First-principles data

Within r2SCAN+rVV10, the (102) face of copper mercury aluminum telluride CuHg2AlTe4 (space group I-4) is found to have a surface energy of 0.40 J m⁻². Within Boltzmann equation in the hybrid HSE06, CuGeSiP3 (space group Cm) is found to have a HSE06 BTE fraction of phonon thermal conductivity arising from intermode tunneling at 300 K of 0.25 %, a κL anisotropy (max/min) at 300 K from the HSE06 phonon BTE of 1.60, a smallest eigenvalue of κ_lat (HSE06, phonon BTE, T = 300 K) of 20.72 W/mK, a mean relative phonon linewidth at 300 K (BTE, HSE06) of 0.80 % and a Tr(κph)/3 at 300 K at the HSE06 level of 26.1 W/mK. LaGaTeO6 (space group P312) was studied in r²SCAN, where its theoretical density equals 5.96 g/cm³, its formation energy with respect to competing phases equals -32 meV atom⁻¹ and its crystal binding energy relative to isolated atoms equals 5.14 eV atom⁻¹. Within r2SCAN+rVV10, the lead telluride PbTe3 (space group P21/m) is found to have a volume of 35.7 A^3/atom. La3SiN (space group Pnma) was studied in PBEsol, where its theoretical density equals 6.31 g/cm³, its formation energy with respect to competing phases equals 26 meV atom⁻¹ and its N(EF) equals 0.86 per eV per atom. Within r2SCAN+U, LaMnSbO6 (space group P312) is found to have a shear modulus μ of 61 GPa and a Young's modulus of elasticity of 161 GPa. Within G0W0 with spin-orbit coupling, the lead titanium oxide Pb2Ti3O8 (space group C2/m) is found to have a calculated band gap of 3.14 eV. tribasic sodium phosphate (space group Pmn21) was studied in r²SCAN, where its high-frequency dielectric constant equals 2.17, its lowest optical phonon frequency at Γ equals 76 cm^-1, its highest Γ-point phonon frequency including LO–TO splitting equals 1101 cm^-1 and its mean infrared-active phonon frequency equals 268 cm^-1. Within r²SCAN, La5CoIn2 intermetallic (space group Pbam) is found to have an incompressibility of 40 GPa. Within r²SCAN, the uranium nickel silicide U2Ni3Si6 (space group Cmmm) is found to have an incompressibility of 140 GPa. palladium silicide (space group I4/mmm) was studied in r²SCAN, where its calculated band gap equals 0.00 eV. Measurements on Pd2Si (P-62m) find a band gap of 0 eV (a metal, no gap). Within r2SCAN+U, NiMnIn2O6 (space group P21/c) is found to have a formation energy per atom of -1.75 eV atom⁻¹. Within r²SCAN, SrInBi intermetallic (space group Pnma) is found to have an incompressibility of 29 GPa. Li3Mg4Zn2 intermetallic (space group P-3m1) was studied in Meep, on r2SCAN, where its 365 nm extinction ratio as a wire-grid polarizer equals 24.7 dB and its wire-grid polarizer transmittance at 365 nm equals 78 %. Zn2SnSiP4 (space group I-4) was studied in r²SCAN, where its volume equals 20.7 A^3/atom. Within PBEsol, the yttrium aluminum oxide Y5Al2O2 (space group Imma) is found to have an incompressibility of 75 GPa. Rb3AuSn4 intermetallic (space group Pmmn) was studied in r2SCAN+rVV10, where its lattice thermal conductivity κa at 300 K from r2SCAN BTE calculations equals 0.37 W/mK, its lattice thermal cond. κ_latt ∥ b (T = 300 K, r2SCAN, Boltzmann eq.) equals 0.34 W/mK, its lattice thermal conductivity along the c axis at 300 K (BTE, r2SCAN) equals 0.87 W/mK, its r2SCAN BTE mean free path Λ50 at 50% thermal conductivity accumulation at 300 K equals 15.8 nm, its Tr(κL)/3 of the isotopically pure material at 300 K (BTE, r2SCAN functional) equals 0.53 W/mK and its Γ_4ph/Γ_total of heat-carrying phonons (r2SCAN+vdW, 300 K) equals 15.9 %. Within r2SCAN+rVV10, sulvanite copper niobium selenide is found to have an incompressibility of 42 GPa. the bismuth rhodium sulfide BiRhS (space group P213) was studied in r²SCAN, where its ε∞ (r2SCAN) equals 24.58. Co3P (space group I-4) was studied in r²SCAN, where its net spin moment equals 0.94 μB/atom. The (10-1) surface of Ru2GeP (space group P21/m) was studied in r²SCAN, where its surface energy equals 1.75 J m⁻². Within PET-MAD, anharmonic (SCPH), static frequency at 300 K, on a structure that the potential relaxed and DFT didn't, auric sulfide (space group Fdd2) (temperature: 300) is found to have a lowest static optical phonon frequency at Γ (SCPH, ML potential, 300 K) of 10 cm^-1. the manganese palladium gallium antimonide Mn2Pd4GaSb (space group R-3m) was studied in r²SCAN, where its site magnetic moment (max.) equals 4.13 Bohr magnetons, its magnetization equals 0.83 T, its magnitude of the spin polarisation P at the Fermi energy equals 20 % and its energy by which FM order is favored over the best competing order equals 35 meV per magnetic atom. the magnesium mercury telluride Mg3HgTe4 (space group P-43m) was studied in r2SCAN with spin-orbit coupling, where its valley splitting at the valence band maximum (r2SCAN) equals 0.000 meV.